Q: What does r2SCAN give for a (11-23) slab of GaRh₄Ge₃ (R3)?
A: The surface energy γ is 1.40 J/m^2.

Task: estimate the r2SCAN result for NiTi₄Si₄ (Pnma).
Answer: net spin moment 0.00 Bohr magnetons per atom

Q: What does r2SCAN give for Ru₃Ge₇ (Im-3m)?
A: The theoretical density is 8.24 g/cm3, the formation energy ΔEcp relative to the most competing phases is 87 meV atom⁻¹, the cohesive energy of the solid is 4.75 eV atom⁻¹ and the total density of states (TDOS) at EF is 0.41 per eV per atom.

Task: estimate the r2SCAN result for Ta₂HfN (P4/nmm).
Answer: minimum site-exchange energy of two unlike atoms 1.47 eV

Task: estimate the band alignment (HSE06, as a correction to r2SCAN+rVV10) result for a (11-20) slab of Cd₃Te₂S (P3m1).
Answer: lower of the electron and hole barriers from rutile TiO₂ at the HSE06 level -2.72 eV, HSE06 valence band offset Ev(rutile TiO₂) − Ev(material) -2.72 eV and electron barrier height Φe from rutile-phase TiO₂ at the lowest-energy face calculated with HSE06 0.32 eV

Task: estimate the r2SCAN result for Ga₃RuSm₂ (P6₃/mmc) (remark: 4f moments left out).
Answer: net spin moment 0.00 Bohr magnetons per atom

Q: What does LDA give for tetragonal Nb₄N₃?
A: The shear modulus μ is 161 GPa and the Young's modulus is 414 GPa.

Task: estimate the r2SCAN+rVV10 result for Nb₂Zr₃Ge₃ (P6₃/mcm).
Answer: net spin moment 0.00 Bohr magnetons per atom

Q: What does r2SCAN give for SmBi2O4Cl (P4/mmm)?
A: The shear modulus μ is 37 GPa and the Young's modulus is 96 GPa.

Task: estimate the r2SCAN result for AgPS (Pbcn).
Answer: cell volume per atom 20.8 Å^3/atom

Q: What does r2SCAN+rVV10 give for a (100) slab of ScCuBa₂O₄ (P4/mmm)?
A: The surface energy γ is 1.12 J/m^2.

Q: What does HSE06 give for SnMgAg₂Te₄ (I-4)?
A: The theoretical minimum direct band gap is 1.06 eV.

Task: estimate the r2SCAN result for the (11-2) surface of BaAu11Zn (C2/m).
Answer: surface energy γ 0.83 J/m^2

Q: What does r2SCAN give for AlMnPt₂ (I4/mmm)?
A: The net spin moment is 1.09 Bohr magnetons per atom.

Q: What does r2SCAN give for aluminum nitride (AlN) (F-43m)?
A: The compression modulus is 210 GPa.
As measured, AlN (wurtzite, P63mc) has a bulk modulus of 210.1 GPa (Brillouin scattering).

Task: estimate the DD-RSH-CAM with spin-orbit coupling result for NaSbSe₂ (R-3m).
Answer: theoretical bandgap 1.14 eV
As measured, NaSbSe2 (Fm-3m) has a band gap of 1.3 eV (298 K, approximate).

Task: estimate the r2SCAN result for a neutral manganese-site vacancy in AlMn₄V₃ (Pmmm).
Answer: vacancy-induced change in total magnetic moment -3.75 μB

Task: estimate the r2SCAN result for IrY₃O₆ (R-3).
Answer: theoretical density 6.83 g/cm3, formation energy ΔEcp relative to the most competing phases 78 meV atom⁻¹ and cohesive energy of the solid 6.70 eV atom⁻¹

Task: estimate the r2SCAN result for a (110) slab of GdNa₃I₆ (C2).
Answer: surface energy γ 0.13 J/m^2

Q: What does r2SCANh give for HgZn31O16Se16 (C2)?
A: The enthalpy of formation is -1.15 eV atom⁻¹.

Task: estimate the r2SCAN result for Al₅Cu (P4/mmm).
Answer: compression modulus 103 GPa

Task: estimate the r2SCAN result for InNi₇S₁₆ (R-3).
Answer: theoretical density 4.48 g/cm3, formation energy ΔEcp relative to the most competing phases 50 meV atom⁻¹, cohesive energy of the solid 3.83 eV atom⁻¹ and total density of states (TDOS) at EF 0.26 per eV per atom

Task: estimate the r2SCAN result for a (100) slab of vanadium antimonate (VSbO₄) (I4₁md).
Answer: surface energy γ 0.89 J/m^2

Q: What does DD-r2SCANH with spin-orbit coupling give for ZnGe3Nb2O9 (Cm)?
A: The DD-r2SCANH minimum direct gap minus fundamental gap is 0.46 eV.